Calculated properties

Calculations on Cs$_2$W$_3$O$_9$(TeO$_3$) in P6$_3$ with revPBE+D3 (remark: of the electrons alone, at long wavelengths) yield a refractive index of 2.08 and a birefringence of 0.173.
With PBEsol+U, we obtain for ilmenite NiTiO$_3$ in R$\bar{3}$ (remark: of the electrons alone, at long wavelengths, on the crystal relaxed again in that, with a U of 6.2 eV on Ni) a refractive index of 2.44 and a birefringence of 0.193.
With revPBE+D3, we obtain for 1:2 ordered perovskite Ba$_3$MgTa$_2$O$_9$ (remark: of the electrons alone, at long wavelengths) a refractive index of 2.13 and a birefringence of 0.0267.
With PBE+U, we obtain for double perovskite Ba2CoWO6 (remark: of the electrons alone, at long wavelengths) a refractive index of 2.25 and a birefringence of 0.000.